First-principles data

Calculations on F atom elimination from TaFCl3 upon gas-phase electron capture to leave the TaCl3⁻ anion with CCSD(T)//ωB97X-D3(BJ) (remark: not checked against measurements; a ground state's spin is unsure) yield a thermochemical threshold Eth(0 K) of 4.50 eV.

Calculations on the gas-phase ion-pair formation e⁻ + Hf(tBu)(OMe)3 → Hf(tBu)(OMe)2⁺ + OCH3⁻ + e⁻ with B2GP-PLYP-D3(BJ)//ωB97X-D3(BJ) (remark: not checked against measurements) yield a thermochemical threshold Eth(0 K) of 9.36 eV.

With ωB97M-V//ωB97X-D3(BJ), we obtain for Br atom elimination from AlFBr2 upon gas-phase electron capture to leave the AlFBr⁻ anion (remark: not checked against measurements) a thermochemical threshold Eth(0 K) of 1.83 eV.

Calculations on the gas-phase ion-pair formation e⁻ + NHEt → CH2=NH⁺ + CH3⁻ + e⁻ (parent molecule: ethylaminyl radical) with B2GP-PLYP-D3(BJ)//ωB97X-D3(BJ) (remark: not checked against measurements) yield a thermochemical threshold Eth(0 K) of 10.71 eV.

Calculations on the gas-phase dissociative electron attachment e⁻ + MoOCl(NMe2) → MoOCl + NMe2⁻ with B2GP-PLYP-D3(BJ)//ωB97X-D3(BJ) (remark: not checked against measurements; a ground state's spin is unsure) yield a thermochemical threshold Eth(0 K) of 3.02 eV.

Calculations on the loss of H⁻ from C2H2 on gas-phase electron attachment to leave neutral C2H (parent molecule: acetylene) with r2SCAN-D4//ωB97X-D3(BJ) (remark: not checked against measurements) yield a thermochemical threshold Eth(0 K) of 4.88 eV.

Calculations on the gas-phase ion-pair formation e⁻ + HfMe(NMe2) → HfMe⁺ + NMe2⁻ + e⁻ with r2SCAN-D4//ωB97X-D3(BJ) (remark: not checked against measurements; the spin-orbit correction may lower a closed shell slightly too much) yield a thermochemical threshold Eth(0 K) of 9.80 eV.

Calculations on Cl atom elimination from AlCl2(SH) upon gas-phase electron capture to leave the AlCl(SH)⁻ anion with ωB97M-V//ωB97X-D3(BJ) (remark: not checked against measurements) yield a thermochemical threshold Eth(0 K) of 2.82 eV.